Computed values

Formula & System & Method & Remark & Core-level C 1s binding-energy shift (relative to C bonded to 3 H and Pt in gaseous Pt(MeCp)Me3) [eV] \\
\hline
bare (10$\bar{1}$0) face of GaN & C atom (in C8H13Pt; bonded to 3 H and Pt; one of 2 alike) of reacted Pt(MeCp)Me3 (split into C8H13Pt (on Ga and N) and CH3 (on Ga)), at a coverage of 1.01/nm² & HSE06 ΔSCF on r2SCAN+rVV10 geometries & not checked against measurements; other products may be lower & -0.42 \\